According to DFT (LDA), a Nb₂Ir₂In(100) slab (space group #127) (3.8 Å thick film) has a work function of 4.7 eV.
According to DFT (LDA), CdZn₄SSe₄ (space group #119) (remark: doubtful: it includes the strain energy of another functional's geometry) has a ΔEf of -0.7 eV atom⁻¹.
According to r2SCAN+rVV10, tin-site bismuth (Bi_Sn) in Sr₂SnO₄ (space group #64) (1/4 substitution) has a M_tot per cell of 1 μ_B and a largest local magnetic moment (spin contribution) of 0.193 μ_B.
According to HISS, Hf₅C₃Sn₂ (space group #12) has a near-Fermi-level density of states (DOS, window half-width ≈ 0.4 eV) of 0.220 states/eV per atom.
At the BEEF-vdW level, ScAgGa (space group #71) shows a near-Fermi-level density of states (DOS, window half-width ≈ 0.2 eV) of 0.735 states/eV per atom.
At the HISS level, cobalt-site gold (Au_Co) in LaCo (space group #194) (1/16 substitution) (remark: doubtful) shows a M_tot per cell of 8.1 μ_B.
According to PET-OMAD-S (machine-learned potential), an Ag₅Cu(010) slab (space group #38) (8.4 Å thick film) has a surface energy σ of 1.2 J/m².
At the hybrid DFT (HSE06) level, the (10-10) surface of Mg6MnGa2 (space group P-62m) (20.8 Å film) (remark: not the ground state) shows a total magnetic moment per atom of 0.5 Bohr magnetons per atom.